Computed values

Crystal  Space group  Method  Arithmetic mean of the Voigt and Reuss shear moduli [GPa]  E_Hill [GPa]  Elastic constant C11 [GPa]  Elastic constant C12 [GPa]  Elastic constant C44 [GPa]
YAg3C  Pm-3m  MACE-MPA-0 (machine-learned potential)  8.07  23.38  112.1  58.29  2.47